Computed values

DD-RSH-CAM run on Al₄Sb₃As [P4̄3m, cubic], Hᵢ, ordered alloy (remark: a lower state may be missing; this method missed its lab check) finished: highest stable charge = 1 e, lowest stable charge = -1 e
r²SCAN run on B3 AlP, Ptᵢ finished: Bader charge of the Pt atom (defect charge +2) = -1.00 e, Bader charge of the Pt atom (defect charge +1) = -1.07 e, Bader charge of the Pt atom (defect charge 0) = -1.05 e
TASK run on As vacancy in the interfacial region between Al₂O₃ and the In-terminated InAs(001) substrate, 2.0 Å into the InAs from interface 1, the upper cation-terminated (001) face of InAs against Al₂O₃, site bonded to 4 In (remark: one site in one model; one charge is only metastable; a nearby site is lower; a lower state of another sort isn't counted; includes a wider rearrangement of the stack; the defect moves or rebonds away from this site; not converged with the cell's size; a charge may be bound only by the small cell; the same calculation in HSE06 missed its lab check) finished: transition level above valence band of InAs (+1/0) = 1.06 eV
r²SCAN run on amorphous In-Ga-O with In:Ga = 1:5, Ga atom (bonded to 4 O; to 5 O without the defect; 2.87 Å from the defect) at interstitial H (charge -1; as a hydroxyl; nearest metals Ga at 2.3 Å, Ga at 2.5 Å, Ga at 2.6 Å, Ga at 2.7 Å and Ga at 2.9 Å) (remark: not checked against measurements; a learned potential made the glass; metals trap two of the electrons, and in HSE06 such forms are almost never as stable as charge +1; includes a lasting rearrangement of the glass; without the cell's charged background, about 0.2 eV higher per unit of positive charge; with the core hole its sign may differ) finished: initial-state Ga 1s binding-energy shift (relative to its element's mean in the defect-free film) = 0.03 eV, initial-state Ga 1s binding-energy shift (relative to the same atom without the defect) = -0.16 eV
transition-state theory on RPBE//r2SCAN+rVV10 run on otherwise clean GaAs(110), strained by +3.0% in its plane, reaction H* + H* → H2(g) (recombinative desorption) at two bonded surface atoms (Ga-H and As-H), 1.44 nm² cell (remark: r2SCAN+rVV10 missed its lab check on barriers; a higher saddle may lie on the way) finished: log10 of the rate constant of crossing the barrier in s⁻¹ (400 °C) = 3.8, log10 of the rate constant of crossing the barrier in s⁻¹ (550 °C) = 5.5, log10 of the rate constant of crossing the barrier in s⁻¹ (700 °C) = 6.7
r²SCAN run on amorphous Ga-Zn-O with Ga:Zn = 2:1, O atom (bonded to 2 Ga and 1 Zn; 3.40 Å from the defect) at interstitial H (charge +1; as a hydroxyl; nearest metals Ga at 2.4 Å, Ga at 2.5 Å, Zn at 2.5 Å, Ga at 2.6 Å and Ga at 3.4 Å) (remark: not checked against measurements; a learned potential made the glass; includes a lasting rearrangement of the glass; without the cell's charged background, about 0.2 eV higher per unit of positive charge; with the core hole its sign may differ) finished: initial-state O 1s binding-energy shift (relative to its element's mean in the defect-free film) = -0.03 eV, initial-state O 1s binding-energy shift (relative to the same atom without the defect) = -0.37 eV
GGA-PBEsol run on H diffusion along the coincidence interface of Ru(0001) with Ti(0001), 16:13 lattice match, 13.9° rotation, strains of 2.2% and 2.2% in Ti (remark: the same calculation in r2SCAN missed its lab check; an idealized interface; metastable, as the host can rebuild around the defect; the defect probably lies lower away from the interface) finished: activation energy including any defect formation (along [2-1-10]) = 0.45 eV, activation energy including any defect formation (along [01-10]) = 0.45 eV, activation energy in the easiest direction minus the bulk's = -0.13 eV, activation energy in the easiest direction minus the bulk's, plus the segregation energy = -0.64 eV
HSE06 ΔSCF run on Si₄O₅N₂-on-silicon system with (001) substrate orientation, added F atom (bonded to 1 Si at 1.66 Å; 0.6 Å into the Si from the interface) at a regular Si-Si bond with added F (charge +1; 0.9 Å into the Si from the interface) in a stack (remark: atoms' shifts narrowly missed their lab check; one small model of the interface) finished: core-level F 1s binding energy (from the valence band maximum of Si, calibrated to one measured line) = 686.27 eV
PBEsol ΔSCF on r2SCAN+rVV10 geometries run on clean (111) surface of copper, Co atom (in C4CoO4; bonded to 4 C, and to 3 Cu of the surface; one of 2 alike) of reacted Co2(CO)8 (split into 2 × C4CoO4 (on Cu)), areal coverage of 1.14 per square nanometer (remark: its lab check passed, but had no case like this; its calibration, in a metal, may not carry over; other products may be lower; less sure for a transition metal in a compound) finished: core-level Co 2p3/2 binding energy (from the Fermi level, calibrated to one measured line) = 779.87 eV
PBEsol on r2SCAN+rVV10 geometries run on a shorted capacitor of wurtzite AlN (0001) between Ru(0001) electrodes, 8 cation planes thick, hcp Ru strained to fit the film, abrupt single-domain model, with 1/3 N added for each outermost cation at its top interface, polarized toward the top interface (remark: the same calculation in HSE06 missed its lab check) finished: electron barrier (interface that the polarization points away from) = 2.58 eV, electron barrier (interface that the polarization points toward) = 2.51 eV, hole barrier (interface that the polarization points away from) = 1.64 eV, hole barrier (interface that the polarization points toward) = 1.71 eV
LAK on r2SCAN geometries run on InGaZnO₄ (amorphous, low density, 4.75 g/cm³), O atom (neighbours Ga at 1.85 Å (which has 4 O), In at 2.09 Å (4 O), Zn at 2.10 Å (4 O), In at 2.28 Å (6 O); 3.11 Å from the defect) at an O vacancy holding one H (charge 0; as H on metal; the missing O was bonded to 3 In; nearest metals In at 1.8 Å, In at 2.0 Å, In at 2.2 Å, Zn at 3.1 Å and Zn at 3.3 Å) (remark: a learned potential made the glass; it may ionize in a larger cell; this form is never the stable one in HSE06) finished: net s spin on the atom (in its PAW sphere) = 0.006 electrons, net p spin on the atom (in its PAW sphere) = 0.049 electrons
transition-state theory on r2SCAN+rVV10 with RPBE's prefactor run on a single Ta adatom at a B step (with a triangular microfacet) of Co(0001) (remark: this method missed its lab check on barriers) finished: rate per path of hopping on the terrace (25 °C) = 2.1e+08 s⁻¹, rate per path of hopping on the terrace (100 °C) = 1.3e+09 s⁻¹, rate per path of hopping on the terrace (250 °C) = 1.1e+10 s⁻¹, rate per path of hopping on the terrace (400 °C) = 3.4e+10 s⁻¹